Computed values

With r2SCAN, we obtain for Gd2Ge2O7 [P1] a V/N of 13 Å³/atom.
Calculations on SrNi5P2 [Immm] with r2SCAN yield an elastic stiffness C44 of 32.1 GPa, an elastic stiffness C55 of 69.9 GPa and an elastic stiffness C66 of 71.1 GPa.
With r2SCAN, we obtain for Nb2Cr3Si3 [Amm2] a calculated band gap Eg of 0.0 eV.
With r²SCAN+rVV10, we obtain for RbNaAgSb [P21/m] a magnitude of e²qQ/h at the Sb site of 104 MHz and a highest-frequency Sb NQR line of 27.7 MHz.
Calculations on HfPd2Pt [Cmcm] with r2SCAN yield a Hf 5d orbital occupancy per atom of 2.8, a centre of gravity of the occupied Hf 5d states with respect to the Fermi energy of -3.41 eV, a Pd 4d orbital occupancy per atom of 9.2, a centre of gravity of the occupied Pd 4d states with respect to the Fermi energy of -3.39 eV, a Pt 5d orbital occupancy per atom of 9.0 and a centre of gravity of the occupied Pt 5d states with respect to the Fermi energy of -3.63 eV.
Calculations on FeTi3(PO4)6 [R3] with r²SCAN+U yield an elastic stiffness C15 of 0.4 GPa.
With r2SCAN, we obtain for CoNi4Cu [P4/mmm] a net magnetic moment μ of 0.7 μB per atom.
Calculations on Ti3MoGa4 [Pmn21] with r2SCAN yield a L* of 77, an a* value of 1, a b* coordinate in CIELAB colour space of 2 and a C* (CIELAB color) of 2.
Calculations on La2MgIr4Ga3 [P-4m2] with r2SCAN yield an ε2^inter(3 eV) of 16 and an ε2^inter(5 eV) of 6.6.
With r2SCAN, we obtain for Sc4AuZn3 [P4/mmm] a real dielectric function ε1(633 nm) of -0.57 and an imaginary dielectric function ε2(633 nm) of 14.
Calculations on LiPt4CdP [P4/mmm] with r2SCAN yield a N(EF) including spin-orbit coupling of 0.29 per eV per atom.
Calculations on V5Ru2Rh [I4/mmm] with r2SCAN yield an average Bader volume of V of 10.4 Å^3, an average Bader volume of Ru of 18.6 Å^3 and an average Bader volume of Rh of 18.2 Å^3.
Calculations on Cs3BaCd2Cl9 [P-3m1] with HSE06 yield a calculated band gap Eg of 4.6 eV.
Calculations on Fe2VSn [Fm-3m] with r2SCAN yield a logarithmic volume derivative of the magnetic moment of 1.72 and a bulk modulus of 149 GPa.
With r2SCAN, we obtain for Rb2Mg3O4 [C2/c] an effective mass of electrons at an angle of 11° to the crystallographic c axis of 0.38 m0, a me* along b of 0.39 m0 and an electron eff. mass (11° off the (100) normal) of 0.40 m0.
Calculations on Li3InBr6 [C2/c] with r²SCAN+rVV10 yield an electron effective mass at 3° from [10−1] of 0.63 m0, a me* along b of 1.0 m0 and an electron eff. mass (28° off the (100) normal) of 1.3 m0.